decomposition of adsorbed SiF2(CH3)2 to adsorbed SiF2CH3 and adsorbed CH3 on the Ru(0001) surface | harmonic transition-state theory on RPBE//rev-vdW-DF2 | log10 of the backward rate constant in site⁻¹ s⁻¹ at 300 °C and unit coverages: -2.9 | base-10 logarithm of the reactive sticking coefficient at 300 °C: -20.0
reaction acac* → CH3CCHC(CH3)O* + O* on Al-terminated θ-CuAl2(001), acac: acetylacetonate | harmonic transition-state theory on rev-vdW-DF2 (remark: this method missed its lab check on barriers) | log10 of the backward rate constant in site⁻¹ s⁻¹ at 300 °C and unit coverages: 0.6
formation of MoO(NH2)* and H* from Mo(NH2)(OH)* on the Mo/N-terminated β-Mo2N(001) slab | harmonic transition-state theory on RPBE//rev-vdW-DF2 | log10 of the backward rate constant in site⁻¹ s⁻¹ at 300 °C and unit coverages: -0.7
dissociation of adsorbed SiCl2I2 into adsorbed SiClI2 and Cl on Si/Ti-terminated C54 TiSi2(131) (a < b < c setting) | harmonic transition-state theory on RPBE//rev-vdW-DF2 (remark: it probably has a faster way to split) | log10 of the backward rate constant in site⁻¹ s⁻¹ at 300 °C and unit coverages: -1.0 | base-10 logarithm of the reactive sticking coefficient at 300 °C: 0.0
dissociation of adsorbed SiH2N(CH3)2 into SiHN(CH3)2* and H* on Si-terminated t-MoSi2(112) (tetragonal) | harmonic transition-state theory on r2SCAN+rVV10//rev-vdW-DF2 (remark: the same calculation in rev-vdW-DF2 missed its lab check on barriers; the surface itself rearranges) | log10 of the backward rate constant in site⁻¹ s⁻¹ at 300 °C and unit coverages: 5.3
the reaction SiH3OC(CH3)(CHC(CH3)(O))* → acac* + SiH3* on Mo(321), acac: acetylacetonate | harmonic transition-state theory on optB88-vdW//rev-vdW-DF2 (remark: the same calculation in rev-vdW-DF2 missed its lab check on barriers; it probably has a faster way to split) | log10 of the backward rate constant in site⁻¹ s⁻¹ at 300 °C and unit coverages: -0.6 | base-10 logarithm of the reactive sticking coefficient at 300 °C: 0.0
the reaction Co(CH3CH(CH2)CH3)(tmeda)Cl* + H* → Co(tmeda)Cl* + CH3CH(CH3)CH3* on Al/Co-terminated CoAl(110), tmeda: tetramethylethylenediamine | harmonic transition-state theory on optB88-vdW//rev-vdW-DF2 (remark: the same calculation in rev-vdW-DF2 missed its lab check on barriers; the barrier may be far too high, as the path may not begin at the reactant's lowest pose; the path may not begin at the reactant's pose; further bonds break past the saddle) | log10 of the backward rate constant in site⁻¹ s⁻¹ at 300 °C and unit coverages: -0.6
the reaction AlH(CH3)2Br* → Al(CH3)2Br* + H* on Al-terminated γ-TiAl(110) | harmonic transition-state theory on RPBE//rev-vdW-DF2 (remark: the saddle has no imaginary mode on a rigid slab) | log10 of the backward rate constant in site⁻¹ s⁻¹ at 300 °C and unit coverages: 6.8
breakup of surface-bound HCOOH into adsorbed HCO and OH fragments on the (111) face of rhodium already carrying 9.9 CO per square nanometer, slab area 1.01 × 10⁻¹⁴ cm² per cell | harmonic transition-state theory on RPBE//rev-vdW-DF2 (remark: the barrier may be too high, as the path starts above the reactants' lowest state) | log10 of the backward rate constant in site⁻¹ s⁻¹ at 300 °C and unit coverages: 7.1 | log10 of the reactive sticking coefficient at 300 °C, neglecting site blocking by the layer: -24.1
I2* -> 2 I* on Al-terminated Al3Ti(110) | harmonic transition-state theory on optB88-vdW//rev-vdW-DF2 (remark: the same calculation in rev-vdW-DF2 missed its lab check on barriers; no saddle, as the path falls straight to the products; a reactant or product has no intact minimum) | log10 of the backward rate constant in site⁻¹ s⁻¹ at 300 °C and unit coverages: 7.1
reaction Ir(acac)3* → Ir(CH3C(O)CC(CH3)O)(acac)2* + H* on Ir(111) precovered with 15.5 Si per nm², 1.61 nm² cell, acac: acetylacetonate | harmonic transition-state theory on optB88-vdW//rev-vdW-DF2 (remark: the same calculation in rev-vdW-DF2 missed its lab check on clean surfaces' barriers; an adsorbed state may be short-lived) | log10 of the backward rate constant in site⁻¹ s⁻¹ at 300 °C and unit coverages: -6.0
formation of surface-bound AlI2 and acac fragments from Al(acac)I2 adsorbed on the Al/Ni-terminated (110) facet of NiAl, acac: acetylacetonate | harmonic transition-state theory on RPBE//rev-vdW-DF2 (remark: the path may rise further; only an estimate, as no saddle converged; further bonds break past the saddle) | log10 of the backward rate constant in site⁻¹ s⁻¹ at 300 °C and unit coverages: -0.5 | base-10 logarithm of the reactive sticking coefficient at 300 °C: -23.6